Calculated properties

optB88-vdW//r²SCAN+rVV10 gives the reaction [C8H17O3P]H* + HfCp(NMe2)3 → [C8H17O3P]Hf(C5H5)(NMe2)2* + HNMe2 (HfCp(NMe2)3 = (cyclopentadienyl)tris(dimethylamido)hafnium) at a full inhibitor layer of octylphosphonic acid (bound by OctPO3H2 + OH* → PC8H18O3* + H2O; 4.1 per nm²), less one molecule per cell, on a-SiO2 (4.1 OH/nm²) (1.45 nm² cell) (remark: not checked against measurements; one patch of a glass that a learned potential made; the reference layer relaxed to a lower form; the slab has a lower form) an E(separated products) − E(separated reactants) of -0.84 eV.

transition-state theory on rev-vdW-DF2//r²SCAN+rVV10 gives the reaction [C5H14NSi]* + Y(MeCp)3 → MeCp* + [C5H14NSi]Y(MeCp)2* (Y(MeCp)3 = tris(methylcyclopentadienyl)yttrium) at a full inhibitor layer of (dimethylamino)trimethylsilane (bound by SiMe3(NMe2) → SiC5H14N* + ½ H2; 2.0 per nm²) on clean W(110) surface (1.48 nm² cell, gas at 10 Pa) (remark: not checked against measurements; from a constrained structure, not a true saddle; the product can fall back, so it assumes a further step that takes 1 s; with estimated vibrations) a log10(r_net / s⁻¹) per site at 150 °C, competing reactions neglected of -22.3, a log10(r_net / s⁻¹) per site at 250 °C, competing reactions neglected of -21.3 and a log10(r_net / s⁻¹) per site at 350 °C, competing reactions neglected of -20.5.

RPBE//r²SCAN+rVV10 gives the reaction MoCl5 → MoCl4* + Cl* on adsorbate-free (111) surface of CoSi2 whose outermost trilayer is Si-Co-Si (1.10 nm² cell) (remark: not checked against measurements) an E(adsorbed products) − E(separated reactants) of -0.94 eV.

r²SCAN+rVV10 predicts that the reaction Mo(MeCp)(CO)2(NO) → Mo(CO)2(NO)* + MeCp* (Mo(MeCp)(CO)2(NO) = dicarbonyl(methylcyclopentadienyl)(nitrosyl)molybdenum) on amorphous MoO3 slab with a surface OH density of 4.1 per nm², modeling the native oxide on molybdenum (1.46 nm² cell) (remark: a structure isn't fully relaxed; one patch of a glass that a learned potential made; other bonds change too) has a bond distance of the new Mo-O bond in the final state of 2.16 angstrom and a bond distance of the new C-Mo bond in the final state of 2.60 angstrom.